Simulation summary

[r2SCAN+SOC] GeSiY [P6_3/mmc]: energy of formation = -0.52 eV/atom